B2 VRu (Pm-3m), Pb substituting for V, 1 in 16 / DFT-HSE06 / density of states within about 0.4 eV of the Fermi level: 0.872 states/eV per atom
Sc4Bi2O (I4/mmm), (100) facet, d_slab = 4.3 Å / DFT (LDA) (remark: doubtful: it includes the strain energy of another functional's geometry) / surface energy: 1.21 J/m²
SnPtO4 (Cmmm) / MACE-MPA-0 (machine-learned potential) / volume: 12.0 Å³ per atom
Be4SO3 (Imma) / DFT-HSE06 / median energy of the optical transitions: 11.97 eV
IrNi6CuAg4 (Imm2) / DFT-PBEsol / density of states within about 0.4 eV of the Fermi level: 1.297 states/eV per atom / spin polarisation near the Fermi level: -25.45 % / largest spin moment on one atom: 0.441 μB / energy of mixing from IrNi6Cu5 and IrNi6Ag5 in the Immm structure: 26.66 meV/atom
V2CrCo (P4/mmm) / DFT-r2SCAN (remark: doubtful) / elastic constant C13: 98.69 GPa / elastic constant C33: 335.2 GPa / elastic constant C44: 43.75 GPa / largest spin moment on one atom: 1.256 μB / Poisson's ratio (Hill average): 0.345 / longitudinal speed of sound in a polycrystal: 5.985 km/s
FrAsH (C2/m) / DFT-r2SCAN / formation energy: -0.37 eV per atom
RbKSrCr2O8 (R3m) / LDA+U (remark: doubtful: it includes the strain energy of another functional's geometry) / energy of mixing from K2SrCr2O8 and Rb2SrCr2O8 in the R-3m structure: 3.494 meV/atom